{"compound": "lone Mg adatom at a step of Au(100) whose edge runs along a close-packed row", "method": "RPBE", "remark": "the same calculation in r2SCAN+rVV10 missed its lab check on barriers", "upper-terrace surface diffusion activation energy, hop mechanism [eV]": 0.641, "E_a for hopping along the step foot [eV]": 0.392, "E_a for step descent by hopping (initial state at the upper step edge) [eV]": 0.795, "Ehrlich–Schwoebel barrier for hopping (step-descent saddle energy minus terrace saddle energy) [eV]": 0.203, "push-out barrier for step descent, from the upper edge [eV]": 0.126, "step-edge (Ehrlich–Schwoebel) barrier for interlayer exchange, descent saddle minus terrace saddle [eV]": -0.465}